Simulation summary

When an intermediate of the gas-phase ligand exchange Co(CH2CHCH2)(CO)3 + AlI3 → CoI(CO)3 + Al(CH2CHCH2)I2 (singlet, with both the old and the new bonds) is calculated with ωB97X-D3(BJ) (ωB97X-V for some structures), the entropy change from the isolated reactants at 298 K and 1 bar is -181.0 J/(mol K).

We ran ωB97X-D3(BJ) on the pre-reactive complex for gas-phase ligand exchange between Al(CH₃)₂Cl and SiH₂I₂ to form Al(CH₃)ClI and SiH₂ICH₃ (spin-zero state) and found that its entropy change from the isolated reactants at 298 K and 1 bar is -163.6 J/(mol K) and its Hirshfeld charge of the first reactant fragment is -0.21 e.

When the precursor complex for gas-phase protolysis, SnCl₂ + (CH₃)₃CNH₂ → Sn((CH₃)₃CNH)Cl + HCl (spin-zero state) is calculated with ωB97X-D3(BJ), the entropy change from the isolated reactants at 298 K and 1 bar is -164.5 J/(mol K) and the Hirshfeld charge of the first reactant fragment is -0.30 e.

We ran ωB97X-D3(BJ) on an intermediate of the gas-phase reaction Hf(N(CH3)2)3Cp + cyclo[NHSiH2NHSiH2] → Hf(NHSiH2NHSiH2N(CH3)2)(N(CH3)2)2Cp (singlet, with both the old and the new bonds, off the path; second reactant: a molecular model of a silazane ring of two Si; surface modeled: silicon nitride) (remark: a structure keeps a stray imaginary mode) and found that its entropy change from the isolated reactants at 298 K and 1 bar is -230.6 J/(mol K).

When the reactant complex of the gas-phase ligand exchange PtH(CH3)(CO)2 + AlH3 → PtH2(CO)2 + AlH2(CH3) (singlet) is calculated with ωB97X-D3(BJ), the entropy change from the isolated reactants at 298 K and 1 bar is -125.1 J/(mol K), the platinum–aluminum interatomic distance for the additional bond joining the reactants is 2.65 Å, the MBO of the extra Pt–Al bond between the two reactants is 0.43 and the Hirshfeld charge of the first reactant fragment is 0.31 e.

We ran ωB97X-D3(BJ) on the product complex of the gas-phase ligand exchange MoOCl3 + Al(N(CH3)2)3 → MoO(N(CH3)2)Cl2 + Al(N(CH3)2)2Cl (S = 1/2) and found that its entropy change from the isolated reactants at 298 K and 1 bar is -232.2 J/(mol K), its molybdenum–nitrogen interatomic distance for the additional bond joining the reactants is 2.15 Å, its MBO of the extra Mo–N bond between the two reactants is 0.61, its Hirshfeld charge of the first reactant fragment is -0.21 e and its net spin population on the first reactant fragment is 0.94.

When the product-side complex on the gas-phase ligand-exchange pathway from W(CH₃)₂F₄ + Al(CH₃)₃ to W(CH₃)₃F₃ + Al(CH₃)₂F (spin-zero state) is calculated with ωB97X-D3(BJ), the entropy change from the isolated reactants at 298 K and 1 bar is -211.5 J/(mol K), the fluorine–aluminum interatomic distance for the additional bond joining the reactants is 1.81 Å, the MBO of the extra F–Al bond between the two reactants is 0.58 and the Hirshfeld charge of the first reactant fragment is -0.01 e.

When the reactant complex of the gas-phase ligand exchange Ga(C2H5)3 + SiH3N(CH3)2 → Ga(N(CH3)2)(C2H5)2 + SiH3CH2CH3 (singlet) is calculated with ωB97X-D3(BJ), the entropy change from the isolated reactants at 298 K and 1 bar is -201.2 J/(mol K) and the Hirshfeld charge of the first reactant fragment is -0.25 e.

We ran ωB97X-D3(BJ) on the product complex (PC) for MoH(O)₂Cl + H₂ → MoH₂(O)₂ + HCl (protolysis, gas phase) (spin-zero state) and found that its entropy change from the isolated reactants at 298 K and 1 bar is -105.4 J/(mol K) and its Hirshfeld charge of the first reactant fragment is -0.03 e.

We ran ωB97X-D3(BJ) on the pre-reactive complex for gas-phase ligand exchange between AlH(CH₃)₂ and TiCl₄ to form AlH(CH₃)Cl and Ti(CH₃)Cl₃ (spin-zero state) and found that its entropy change from the isolated reactants at 298 K and 1 bar is -159.8 J/(mol K), its aluminum–titanium interatomic distance for the additional bond joining the reactants is 3.02 Å, its MBO of the extra Al–Ti bond between the two reactants is 0.21, its hydrogen–titanium interatomic distance for the additional bond joining the reactants is 1.83 Å, its MBO of the extra H–Ti bond between the two reactants is 0.52 and its Hirshfeld charge of the first reactant fragment is 0.00 e.

When the product complex of the gas-phase ligand exchange GeCl2(CH3)2 + Al(CH3)3 → GeCl(CH3)3 + Al(CH3)2Cl (singlet) is calculated with ωB97X-D3(BJ), the entropy change from the isolated reactants at 298 K and 1 bar is -166.0 J/(mol K), the chlorine–aluminum interatomic distance for the additional bond joining the reactants is 2.45 Å, the MBO of the extra Cl–Al bond between the two reactants is 0.42 and the Hirshfeld charge of the first reactant fragment is 0.05 e.

We ran ωB97X-D3(BJ) on the product-side complex on the gas-phase ligand-exchange pathway from HfHCl₃ + SiH₄ to HfH₂Cl₂ + SiH₃Cl (spin-zero state) and found that its entropy change from the isolated reactants at 298 K and 1 bar is -127.2 J/(mol K) and its Hirshfeld charge of the first reactant fragment is -0.02 e.

When the product complex (PC) for the silylation SnCl₂(g) + SiHCl₃(g) → Sn(SiCl₃)Cl(g) + HCl(g) (spin-zero state) is calculated with ωB97X-D3(BJ), the entropy change from the isolated reactants at 298 K and 1 bar is -139.1 J/(mol K) and the Hirshfeld charge of the first reactant fragment is 0.04 e.

When the reactant complex of the gas-phase protolysis Ta(N(CH3)2)5 + CH3CH(CH3)OH → Ta(CH3CH(CH3)O)(N(CH3)2)4 + HN(CH3)2 (spin-zero state) is calculated with ωB97X-D3(BJ), the entropy change from the isolated reactants at 298 K and 1 bar is -203.3 J/(mol K) and the Hirshfeld charge of the first reactant fragment is -0.18 e.

When the reactant complex of the gas-phase protolysis ScCp2Cl + N2H4 → Sc(NH2NH)CpCl + CpH (singlet) is calculated with ωB97X-D3(BJ), the entropy change from the isolated reactants at 298 K and 1 bar is -180.2 J/(mol K) and the Hirshfeld charge of the first reactant fragment is -0.21 e.

When the product-side complex on the gas-phase ligand-exchange pathway from SiHCl₂CH₃ + Al(CH₃)₃ to SiHCl(CH₃)₂ + Al(CH₃)₂Cl (spin-zero state) is calculated with ωB97X-D3(BJ), the entropy change from the isolated reactants at 298 K and 1 bar is -167.1 J/(mol K), the chlorine–aluminum interatomic distance for the additional bond joining the reactants is 2.51 Å, the MBO of the extra Cl–Al bond between the two reactants is 0.36 and the Hirshfeld charge of the first reactant fragment is 0.01 e.